Simulation summary

crystal, symmetry, case, method, remark, result
PdCuZn2, "P4/mmm, no. 123", -, PBEsol, -, N(E) within ~0.4 eV of E_F 0.326 states/eV per atom
IrRh3, "I4/mmm, no. 139", "(100) facet, 3.8 Å film", LDA, -, N(E) within ~0.2 eV of E_F 2.043 states/eV per atom
LaAu3As2, "P-1, no. 2", -, PET-OMAD-S (machine-learned potential), -, cell volume per atom 20.9 Å³ per atom
HfFe5, "F-43m, no. 216", -, r2SCAN, -, bulk modulus K 166 GPa
Rb2NaRhBr6, -, "thin (10-10)-oriented layer, about 13 Å thick (on the ordered crystal's own axes)", r2SCAN, -, conduction band minimum below the vacuum level 3.68 eV
Zr2NiSi3, "Fmmm, no. 69", "neutral Zr-site vacancy (V_Zr) (next to 2 Ni and 10 Si), 24-atom cell", LDA, -, N(E) within ~0.4 eV of E_F 0.388 states/eV per atom
PtPdSi, "Pm, no. 6", "As-on-Si substitution (As_Si) (site 3 of 3), 1 in 12", r2SCAN+D3(BJ), -, N(E) within ~0.4 eV of E_F 0.176 states/eV per atom
germanium disulfide, "P42/nmc, no. 137", "W-on-Ge substitution (W_Ge), 1 in 8", HSE06+D3(BJ), doubtful: it includes the strain energy of another functional's geometry, energy of substitution 1.17 eV
Zn2Ga2Al3, "C2/m, no. 12", -, HSE03, -, N(E) within ~0.2 eV of E_F 0.328 states/eV per atom
Sc2IrO6, "P42/mnm, no. 136", "(001) facet, 9.3 Å film", HSE06, -, N(E) within ~0.2 eV of E_F 0.285 states/eV per atom
ZnGa3Al12, P4/mmm, "neutral Ga vacancy (site 2 of 2), 32-atom cell, from the pure elements", r2SCAN, doubtful, E_f 0.42 eV
MgZr3N, "Pm-3m, no. 221", "As-on-N substitution (As_N), 1 in 8", vdW-DF3-opt2, -, energy of substitution 4.67 eV
Ga7P4Sb3, "Cm, no. 8", "As-on-Sb substitution (As_Sb) (site 1 of 3), 1 in 9", PBEsol, -, energy of substitution -0.65 eV
ordered Hf0.2Ti0.8C, "I4/m, no. 87", "(110) facet, 9.8 Å film", PBEsol, -, surface energy σ 2.85 J/m^2
Ti4MnIr, "P4/mmm, no. 123", "(101) facet, 11.5 Å film", PBEsol, -, work function 3.44 eV
Sr3Fe2CoO9, "P-3m1, no. 164", "Ca-on-Sr substitution (Ca_Sr) (site 2 of 2), 1 in 9", r2SCAN, -, spin polarization near the Fermi level -31.94 %; total spin magnetic moment of the cell 29.27 μ_B; maximum local spin moment 3.115 μ_B